Calculated properties

According to GGA-PBEsol, Fe2GeSi (P4/mmm) has a lowest zone-center optical phonon frequency (negative if imaginary) of 154.3 cm⁻¹. At the r2SCAN meta-GGA level, a substitutional tin impurity at the niobium site (SnNb) in C15 NbCr2 (substitution level 1/8) shows a density of states within about 0.4 eV of the Fermi energy of 0.859 states/eV per atom. According to DD-RSH-CAM, a substitutional copper impurity at the mercury site (CuHg) in BaPbHgO2Br2 (#8) (substitution level 1/4) (remark: doubtful) has a theoretical max. energy gap near E_F of 4.572 eV. At the r²SCAN+D3(BJ) level, a neutral niobium self-interstitial (Nb(i)) in NbSeBr3 (#13) (relative to the pure elements, supercell of 40 atoms) shows a formation enthalpy of 0.41 eV. According to SevenNet-l3i5+D3(BJ) (machine-learned potential), the MgZrSe2 (10-10) surface (#194) (thickness t = 9.6 Å) has a surface energy σ of 1.00 J m⁻². At the PET-OMAD-S (machine-learned potential) level, LiCaAs (Pnma) shows an atomic volume of 20.0 Å³ per atom. According to r2SCAN meta-GGA, the CuIn2Se3Cl (010) surface (#8) (thickness t = 8.2 Å) has an ionization potential (IP) of 5.13 eV. At the PET-OMat-S+D3(BJ) (machine-learned potential) level, Be6SeS5 (#157) shows a Hill shear modulus of 19.93 GPa, a Young's modulus (Voigt–Reuss–Hill average) of 50.96 GPa, a highest Γ-point phonon frequency of the simulation cell of 633.7 cm⁻¹, an energy of mixing ΔE_mix (reference states: BeSe and BeS, both in space group P-3m1) of 2.833 meV atom⁻¹ and a polycrystalline Poisson's ratio ν (Hill average) of 0.278. At the AM05 level, a neutral aluminum-site vacancy (VAl) (site 3 of 4) in Ga2Al4As3Sb3 (#6) (periodic cell with 24 atoms) shows a theoretical gap between the highest occupied and lowest unoccupied levels of 0.000 eV. According to GGA-PBEsol, Fe substituting for Mn in MgMnC2O6 (R-3) (1 in 4) has an energy of substitution of 1.29 eV. At the r2SCAN meta-GGA level, InGa4NAs4 (#160) shows a cell parameter a of 3.919 Å and a unit-cell parameter c of 47.83 Å. At the r2SCAN meta-GGA level, a neutral rhodium-site vacancy (VRh) (4-fold site) in Mg4Rh7As6 (#229) (periodic cell with 34 atoms) shows an average displacement of first-nearest-neighbor atoms away from the defect site of -0.040 Å and a displacement d_max of the most displaced host atom of 0.052 Å. At the SevenNet-0 (machine-learned potential) level, the Co2Ag3Cu (11-20) surface (#156) (thickness t = 5.4 Å) shows a surface energy σ of 1.19 J m⁻². At the GGA-PBEsol level, a neutral germanium-site vacancy (VGe) (site 1 of 3) in Ca2Pt3PdGe4 (#115) (relative to the pure elements, supercell of 30 atoms) (remark: doubtful: it relaxed to a cell whose proportions differ from the given one's by over 8%) shows a formation enthalpy of 1.47 eV. At the r2SCAN meta-GGA level, the Ir2PtGe4 (001) surface (#12) (thickness t = 5.6 Å) shows an average nearest-neighbor distance of 2.444 Å, a separation of the film's two opposite outermost atomic planes of 3.395 Å and a shortest interatomic distance of 2.436 Å. At the r²SCAN+SOC level, a substitutional silicon impurity at the germanium site (SiGe) (site 1 of 3) in La2Cu4Ge3As (#99) (substitution level 1/9) shows a density of states within about 0.4 eV of the Fermi energy of 0.212 states/eV per atom. At the r2SCAN meta-GGA level, a substitutional niobium impurity at the tantalum site (NbTa) in TaPt2Se6 (#164) (substitution level 1/4) shows a density of states within about 0.4 eV of the Fermi energy of 0.244 states/eV per atom. According to HSE06 hybrid DFT, wurtzite SiGe (#186) has a theoretical VBM–CBM gap of 0.99 eV. As measured, Si0.5Ge0.5 (alloy, amorphous) has an optical gap of 1.45 eV (film, hydrogenated a-Si,Ge:H, about 50 at.% Ge, glow discharge, Tauc plot). According to HSE06 hybrid DFT, a substitutional phosphorus impurity at the boron site (PB) in NbPtB (#63) (substitution level 1/10) has a density of states within about 0.4 eV of the Fermi energy of 0.300 states/eV per atom. According to GGA-PBEsol, a substitutional mercury impurity at the zinc site (HgZn) in Zr3Pt2PdZn3 (#157) (substitution level 1/9) has an energy of substitution of 0.28 eV. At the GGA-PBEsol level, CsRbH2Br4 (#97) shows a C44 of 4.80 GPa, a highest Γ-point phonon frequency of the simulation cell of 1006 cm⁻¹, a polycrystalline Poisson's ratio ν (Hill average) of 0.303, a polycrystalline longitudinal sound velocity of 2.295 km s⁻¹, a transverse elastic wave velocity in the polycrystal of 1.220 km s⁻¹ and a Debye temperature from elastic constants of 128.0 K. According to BEEF-vdW, a neutral gold-site vacancy (VAu) in Nb6RhAu (#200) (relative to the pure elements, supercell of 32 atoms) (remark: doubtful: it includes the strain energy of another functional's geometry) has a formation enthalpy of 3.20 eV. According to GGA-PBEsol, BeNa2SiSe4 (I-4) has an orientationally averaged effective hole mass (harmonic average) of 0.482 m₀ and a highest Γ-point phonon frequency of the simulation cell of 502.6 cm⁻¹. At the r2SCAN meta-GGA level, Ti3Nb2C2N3 (#139) shows a density of states within about 0.4 eV of the Fermi energy of 0.380 states/eV per atom.